calcium lanthanum palladium germanide CaLaPd4Ge2 [P-6m2, #187], (11-20) slab, film thickness 8.7 Å; HSE06; work function: 3.9 eV
Ti-Ga compound Ti2Ga5 [P4/mbm, #127], (1 0 0) slab, film thickness 13.6 Å; r²SCAN; work function: 3.9 eV
WRuNiSi3 [R3m], (11-20) surface, 7.8 Å film; r²SCAN; work function: 4.8 eV
Zr4InSiC2(11-20) surface [P-6m2, #187], film thickness 5.0 Å; r²SCAN; work function: 3.4 eV
Ir-Pt compound Ir3Pt [R-3m, #166], (11-20) slab, film thickness 8.2 Å; r²SCAN+rVV10; work function: 5.1 eV
lanthanum palladium germanide La2Pd2Ge [P4/mbm, #127], (1 0 0) slab, film thickness 11.3 Å; PBEsol; work function: 2.8 eV
vanadium nickel germanide VNi2Ge [P21/m, #11], (0 1 0) slab, film thickness 3.8 Å; HSE06; work function: 4.6 eV
γ′-Pt3Al(3 1 1) surface, film thickness 4.7 Å; HSE06; work function: 5.2 eV
Ir8Cu [I4/mmm], (110) surface, 17.2 Å film; PBEsol; work function: 5.7 eV
NbSiSb [P4/nmm], (100) surface, 5.4 Å film; AM05; work function: 4.2 eV
Hf4SnGe [P4/mcc], (101) surface, 4.2 Å film; LDA; work function: 3.9 eV
Ba4TeI4(0 1 0) surface [C2/m, #12], film thickness 7.3 Å; PBEsol; work function: 2.2 eV